Q: What does GGA-PBEsol give for MnNi$_3$Te$_4$ (#215) (remark: not the ground state; doubtful: the run may have ended in a false, metastable or unconverged electronic or spin state)?
A: The density of states within about 0.4 eV of the Fermi level is 0.849 states/eV per atom, the spin polarisation near the Fermi level is 5.31 % and the largest spin moment on one atom is 2.775 μB.

Q: What does GGA-PBEsol give for the (11-20) surface of Rb3OI (P63/mmc) (7.7 Å film)?
A: The electron affinity is 1.16 eV.